Calculated properties

Within r²SCAN on r²SCAN+rVV10 geometries, 2H-stacked WSe₂ (P63/mmc) in which germanium substitutes for 2.08% of the selenium atoms (impurity density 6.7×10²⁰ cm⁻³) (bulk layered material, ordered neutral dopants, lattice constants fixed at pristine r2SCAN+rVV10 values, SOC neglected) (remark: not checked against measurements; the valence band edge is ill-defined) is found to have a shift on doping of the lowest level into which the valence band edge splits of -0.096 eV, a spectral weight of the lowest level into which the valence band edge splits of 78 %, a shift on doping of the second-lowest level into which the valence band edge splits of 0.548 eV and a spectral weight of the second-lowest level into which the valence band edge splits of 20 %.
Within DFT-r2SCAN, ZnSe (F-43m) with Cu on 3.12% of the Zn sites (6.9×10²⁰ cm⁻³) (periodic array of neutral dopants, at the undoped r2SCAN lattice, no spin-orbit coupling) (remark: not checked against measurements; its carriers are neither clearly free nor bound; the valence band edge is ill-defined) is found to have a shift on doping of the lowest level into which the valence band edge splits (minority spin) of -0.315 eV, a spectral weight of the lowest level into which the valence band edge splits (minority spin) of 30 %, a shift on doping of the second-lowest level into which the valence band edge splits (minority spin) of 0.244 eV and a spectral weight of the second-lowest level into which the valence band edge splits (minority spin) of 69 %.
Within HSE06 on r²SCAN geometries, Ti-substituted Ge (Fd-3m, dopant site fraction 3.12%, dopant density 1.4×10²¹ cm⁻³) (periodically repeated neutral dopants, lattice constants fixed at the undoped r2SCAN values, no SOC, L-point conduction band edge) (remark: not checked against measurements) is found to have a shift on doping of the lowest level into which the valence band edge splits of -0.295 eV, a spectral weight of the lowest level into which the valence band edge splits of 79 %, a shift on doping of the second-lowest level into which the valence band edge splits of 2.135 eV and a spectral weight of the second-lowest level into which the valence band edge splits of 11 %.
SiC (polytype 3C, space group F-43m, dopant Mg, Si-site dopant occupancy 3.12%, concentration 1.5×10²¹ cm⁻³) (regularly spaced neutral dopants, constrained to the pristine r2SCAN cell, no SO coupling) was studied in LAK on r²SCAN geometries (remark: not checked against measurements; its carriers are neither clearly free nor bound; the valence band edge is ill-defined), where its shift on doping of the lowest level into which the valence band edge splits (minority spin) equals -0.221 eV, its spectral weight of the lowest level into which the valence band edge splits (minority spin) equals 62 %, its shift on doping of the second-lowest level into which the valence band edge splits (minority spin) equals 0.624 eV and its spectral weight of the second-lowest level into which the valence band edge splits (minority spin) equals 36 %.
Within HSE06 on r²SCAN geometries, crystalline AlSb (F-43m) containing 6.25 Cd_Al impurities per hundred Al sites (1.1×10²¹ cm⁻³) (ordered neutral dopants, r2SCAN+rVV10 lattice parameters of the pristine host, spin-orbit coupling neglected) (remark: not checked against measurements) is found to have a shift on doping of the lowest level into which the valence band edge splits of -0.704 eV, a spectral weight of the lowest level into which the valence band edge splits of 7 %, a shift on doping of the second-lowest level into which the valence band edge splits of 0.168 eV and a spectral weight of the second-lowest level into which the valence band edge splits of 91 %.
Within LAK on r²SCAN geometries, Zn₂SnO₄ (P₄₁₂₂), with 6.25% of Zn replaced by In (1.5 × 10^21 cm^-3) (periodic neutral impurity centers of point group 2, first coordination shell of 6 O, pristine r2SCAN lattice vectors, non-SOC calculation) (remark: not checked against measurements; another form is close in energy, and other methods may prefer it) is found to have a shift on doping of the lowest level into which the valence band edge splits of -0.238 eV, a spectral weight of the lowest level into which the valence band edge splits of 13 %, a shift on doping of the second-lowest level into which the valence band edge splits of -0.053 eV, a spectral weight of the second-lowest level into which the valence band edge splits of 47 %, a shift on doping of the third-lowest level into which the valence band edge splits of 0.007 eV and a spectral weight of the third-lowest level into which the valence band edge splits of 32 %.
MgZnO2 (Pmc21) with Ge on 6.25% of the Zn sites (1.3×10²¹ cm⁻³) (ordered alloy, periodic array of neutral dopants, at the undoped r2SCAN lattice, site symmetry m, no spin-orbit coupling) was studied in LAK on r²SCAN geometries (remark: not checked against measurements; another form is close in energy, and other methods may prefer it), where its shift on doping of the lowest level into which the valence band edge splits equals -0.218 eV, its spectral weight of the lowest level into which the valence band edge splits equals 14 %, its shift on doping of the second-lowest level into which the valence band edge splits equals 0.055 eV and its spectral weight of the second-lowest level into which the valence band edge splits equals 65 %.
aluminum-doped diamond (Fd-3m, 1.56% of C sites substituted, 2.8×10²¹ cm⁻³) (regularly spaced neutral dopants, constrained to the pristine r2SCAN cell, no SO coupling) was studied in HSE06 on r²SCAN geometries (remark: not checked against measurements; its carriers are neither clearly free nor bound; the valence band edge is ill-defined), where its shift on doping of the lowest level into which the valence band edge splits (minority spin) equals -0.963 eV, its spectral weight of the lowest level into which the valence band edge splits (minority spin) equals 36 %, its shift on doping of the second-lowest level into which the valence band edge splits (minority spin) equals 0.835 eV and its spectral weight of the second-lowest level into which the valence band edge splits (minority spin) equals 61 %.
bulk SiGe (F-43m) in which 1.56% of the silicon sites are occupied by magnesium (impurity density 3.7×10²⁰ cm⁻³) (ordered alloy, neutral dopants in a periodic supercell, undoped r2SCAN lattice parameters, without SOC) was studied in DFT-r2SCAN (remark: not checked against measurements; its carriers are neither clearly free nor bound; the valence band edge is ill-defined), where its shift on doping of the lowest level into which the valence band edge splits (minority spin) equals -0.290 eV, its spectral weight of the lowest level into which the valence band edge splits (minority spin) equals 33 %, its shift on doping of the second-lowest level into which the valence band edge splits (minority spin) equals 0.217 eV and its spectral weight of the second-lowest level into which the valence band edge splits (minority spin) equals 66 %.
Within LAK on r²SCAN geometries, SiGe (F-43m) with Zn on 6.25% of the Ge sites (1.5×10²¹ cm⁻³) (ordered alloy, periodic array of neutral dopants, at the undoped r2SCAN lattice, no spin-orbit coupling) (remark: not checked against measurements) is found to have a shift on doping of the lowest level into which the valence band edge splits of -0.806 eV, a spectral weight of the lowest level into which the valence band edge splits of 14 %, a shift on doping of the second-lowest level into which the valence band edge splits of 0.403 eV and a spectral weight of the second-lowest level into which the valence band edge splits of 84 %.
O-doped Ge (Fd-3m, 6.8×10²⁰ cm⁻³, 1.56 at.% substitutional O) (periodic array of neutral dopants, at the undoped r2SCAN lattice, site symmetry mm2, no spin-orbit coupling, conduction band edge taken at L) was studied in LAK on r²SCAN geometries (remark: not checked against measurements; another form is close in energy, and other methods may prefer it), where its shift on doping of the lowest level into which the valence band edge splits equals -0.267 eV, its spectral weight of the lowest level into which the valence band edge splits equals 16 %, its shift on doping of the second-lowest level into which the valence band edge splits equals -0.156 eV, its spectral weight of the second-lowest level into which the valence band edge splits equals 29 %, its shift on doping of the third-lowest level into which the valence band edge splits equals -0.018 eV and its spectral weight of the third-lowest level into which the valence band edge splits equals 28 %.
Within HSE06 on r²SCAN geometries, 4H-SiC (P63mc) with O on 2.78% of the Si sites (1.3×10²¹ cm⁻³) (periodic array of neutral dopants, site beside 4 C (hexagonal), at the undoped r2SCAN lattice, site symmetry m, no spin-orbit coupling) (remark: not checked against measurements; another form is close in energy, and other methods may prefer it) is found to have a shift on doping of the lowest level into which the valence band edge splits (minority spin) of -0.123 eV, a spectral weight of the lowest level into which the valence band edge splits (minority spin) of 8 %, a shift on doping of the second-lowest level into which the valence band edge splits (minority spin) of 0.013 eV, a spectral weight of the second-lowest level into which the valence band edge splits (minority spin) of 39 %, a shift on doping of the third-lowest level into which the valence band edge splits (minority spin) of 0.149 eV and a spectral weight of the third-lowest level into which the valence band edge splits (minority spin) of 38 %.
Within HSE06 on r²SCAN geometries, Cd-doped Si₃Ge (P-4m2, 2.08% of Si sites substituted, 7.5×10²⁰ cm⁻³) (ordered alloy, neutral dopant supercell, mm2 site bonded to 2 Si and 2 Ge, cell not relaxed after doping (undoped r2SCAN lattice), no spin-orbit) (remark: not checked against measurements; another form is close in energy, and other methods may prefer it) is found to have a shift on doping of the lowest level into which the valence band edge splits of -0.662 eV, a spectral weight of the lowest level into which the valence band edge splits of 12 %, a shift on doping of the second-lowest level into which the valence band edge splits of -0.524 eV, a spectral weight of the second-lowest level into which the valence band edge splits of 16 %, a shift on doping of the third-lowest level into which the valence band edge splits of 0.347 eV and a spectral weight of the third-lowest level into which the valence band edge splits of 37 %.
Within LAK on r²SCAN geometries, SnO₂ (tetragonal, P42/mnm) with 3.12% Se occupancy of the O site (1.7×10²¹ cm⁻³) (neutral dopant superlattice, lattice fixed at the undoped r2SCAN value, Cs site, without SOC) (remark: not checked against measurements; another form is close in energy, and other methods may prefer it) is found to have a shift on doping of the lowest level into which the valence band edge splits of -0.146 eV, a spectral weight of the lowest level into which the valence band edge splits of 78 %, a shift on doping of the second-lowest level into which the valence band edge splits of 0.627 eV and a spectral weight of the second-lowest level into which the valence band edge splits of 8 %.
Within DFT-r2SCAN, 4H-SiC (P63mc) with Pb on 1.56% of the Si sites (7.6×10²⁰ cm⁻³) (periodic array of neutral dopants, site beside 4 C (hexagonal), at the undoped r2SCAN lattice, site symmetry 3m, no spin-orbit coupling) (remark: not checked against measurements; another form is close in energy, and other methods may prefer it) is found to have a shift on doping of the lowest level into which the valence band edge splits of -0.359 eV, a spectral weight of the lowest level into which the valence band edge splits of 8 %, a shift on doping of the second-lowest level into which the valence band edge splits of 0.028 eV and a spectral weight of the second-lowest level into which the valence band edge splits of 90 %.